[HSE] rhombohedral MoGeO₂(112̄0) (space group R3̄m), thickness t = 4.2 Å (remark: doubtful: it includes the strain energy of another functional's geometry): surface energy = 1.11 J/m2
[WC] monoclinic hafnia(1 0 0) (space group C2/m), thickness t = 7.7 Å (remark: doubtful: it includes the strain energy of another functional's geometry): surface energy = 1.09 J/m2
[PET-OMAD-S (machine-learned potential)] Hf4GaAsN2 (space group P-6m2), (11-20) surface, 8.2 Å film: surface energy = 1.78 J/m2
[r²SCAN] tetragonal TiTa₄Mn₅(1 1 0) (space group P4/mmm), thickness t = 8.5 Å (remark: doubtful): surface energy = 2.72 J/m2
[HSE] monoclinic ordered RhAs₀.₅Sb₀.₅(0 0 1) (space group P2₁/c), thickness t = 14.4 Å (remark: doubtful: it includes the strain energy of another functional's geometry): surface energy = 1.51 J/m2
[GGA-PBEsol] Y4TaN5 (space group I4), (110) surface, 5.3 Å film: surface energy = 1.93 J/m2
[LDA] YHf4Ru5 (space group P4/mmm), (110) surface, 4.6 Å film (remark: doubtful: it includes the strain energy of another functional's geometry): surface energy = 2.46 J/m2
[HSE] monoclinic BaPbHgO₂Br₂(0 1 0) (space group Cm), thickness t = 8.2 Å: surface energy = 0.28 J/m2
[MACE-MPA-0 (machine-learned potential)] Y3Pd2Sn3 (space group P-62m), (10-10) surface, 6.5 Å film: surface energy = 1.21 J/m2
[GGA-PBEsol] trigonal CoPt₂O₆(112̄0) (space group P3̄1m), thickness t = 10.2 Å: surface energy = 1.36 J/m2
[r²SCAN] V2AlC (space group R3m), (11-20) surface, 5.8 Å film: surface energy = 2.92 J/m2
[MS-PBEl] tetragonal VIr(1 0 1), thickness t = 13.1 Å (remark: doubtful: it includes the strain energy of another functional's geometry): surface energy = 2.51 J/m2
[HSE] Ca2CdSbBi (space group Cmc21), (100) surface, 9.3 Å film (remark: doubtful: it includes the strain energy of another functional's geometry): surface energy = 0.76 J/m2
[r²SCAN] orthorhombic Au₂SnBi(1 0 0) (space group Pmmn), thickness t = 11.0 Å: surface energy = 0.62 J/m2
[GGA-PBEsol] RuCoNiAl (space group I-4m2), (100) surface, 7.2 Å film: surface energy = 2.52 J/m2
[HSE] orthorhombic CdHg₄S₂Se₃(1 0 0) (space group Imm2), thickness t = 8.5 Å (remark: doubtful: it includes the strain energy of another functional's geometry): surface energy = 0.19 J/m2
[SevenNet-0 (machine-learned potential)] tetragonal ScTi₂Co₃(1 0 1) (space group P4/mmm), thickness t = 11.3 Å: surface energy = 1.87 J/m2
[r²SCAN] scheelite-type LiBiF₄(0 0 1), thickness t = 5.6 Å: surface energy = 0.63 J/m2
[BEEF-vdW] Mg4Pd2GaAl (space group P-6m2), (11-20) surface, 6.6 Å film (remark: doubtful: it includes the strain energy of another functional's geometry): surface energy = 1.01 J/m2
[LDA+U] hexagonal strontium nickelate(101̄0) (space group P6₃mc), thickness t = 9.3 Å (remark: doubtful: it includes the strain energy of another functional's geometry): surface energy = 0.90 J/m2
[SevenNet-l3i5 (machine-learned potential)] monoclinic MnCo₄Pd(1 1 0) (space group P2/m), thickness t = 6.6 Å: surface energy = 1.80 J/m2
[HSE12s] tetragonal SmAu₂Si₂(1 0 0) (space group I4/mmm), thickness t = 4.3 Å (remark: doubtful: it includes the strain energy of another functional's geometry): surface energy = 0.99 J/m2
[r²SCAN] hexagonal NbCu₂(112̄0) (space group P6/mmm), thickness t = 8.5 Å: surface energy = 2.40 J/m2
[HSE] tetragonal CaCo₄Sn₆(0 0 1) (space group I4̄2m), thickness t = 4.6 Å (remark: doubtful: it includes the strain energy of another functional's geometry): surface energy = 1.26 J/m2